Computed values

- Pb₇S₂Se₂Te₃ (C2/m, #12), neutral lithium interstitial defect, 42-atom cell: SCAN (remark: doubtful) cell spin magnetic moment 0.375 μB, highest spin moment of any atom 0.035 μB
- CuGaBr₄ (I4̄, #82), gallium-site tin, 20% Sn: DFT-r2SCAN cell spin magnetic moment 1 μB, highest spin moment of any atom 0.152 μB
- Cd₅ZnS₃Se₃ (R3, #146), neutral vacancy on the cadmium sublattice (site 1 of 3), 24-atom cell: WC (remark: doubtful: the moment doesn't fit the electron count, so bands are partly filled on this k-mesh) cell spin magnetic moment 0.616 μB, highest spin moment of any atom 0.084 μB
- SrCuF₄ (I4/mcm, #140), neutral vacancy on the fluorine sublattice, 24-atom cell: DFT-r2SCAN (remark: doubtful) cell spin magnetic moment 3 μB
- ScVO4 (C2/c), Ge substituting for V, 1 in 4: mBEEF cell spin magnetic moment 1 μB, highest spin moment of any atom 0.118 μB
- HfZrTiS₆, sulfur-site chlorine (next to 2 Hf and 1 Zr) in a sheet, 5.56% Cl: r2SCAN+rVV10 cell spin magnetic moment 1 μB, highest spin moment of any atom 0.245 μB
- Ca5P3H (P63/mcm), neutral Ca interstitial, 36-atom cell: BLYP (remark: doubtful) cell spin magnetic moment 0.000 μB
- BaCuCrTe₃ (P2₁/m, #11), neutral vacancy on the tellurium sublattice (next to 1 Cr and 3 Cu), 24-atom cell: DFT-PBEsol cell spin magnetic moment 12 μB, highest spin moment of any atom 3.111 μB
- Bi4V2O11 (P-1), neutral V-on-Bi antisite (site 2 of 2), 34-atom cell: DFT-PBEsol cell spin magnetic moment 2 μB
- LiYW2O8 (P2/c), neutral W-on-Y antisite, 48-atom cell: AK13 cell spin magnetic moment 2.998 μB, highest spin moment of any atom 2.258 μB
- YMnAlS₄ (Imma, #74), aluminum-site tin, 1 in 4: EV93 (remark: not the ground state; doubtful: the moment doesn't fit the electron count, so bands are partly filled on this k-mesh) cell spin magnetic moment 19.3 μB, highest spin moment of any atom 4.347 μB
- Ba₃NiO₄ (R3̄c, #167), oxygen-site sulfur (next to 6 Ba), 1 in 16: mBEEF cell spin magnetic moment 8 μB, highest spin moment of any atom 1.480 μB